DFT results

We ran r2SCAN on MnTa3S6 (space group P6322) and found that its formation energy from the elements is -1.28 eV/atom.

When Y3InSe5 (space group P21/m) is calculated with r2SCAN+rVV10, the formation energy from the elements is -1.81 eV/atom.

When Bi4Ti12N9 (space group C2/m) is calculated with r2SCAN, the formation energy from the elements is -1.43 eV/atom.

We ran r2SCAN+rVV10 on RbGa2Ge (space group I4/mmm) and found that its formation energy from the elements is -0.09 eV/atom.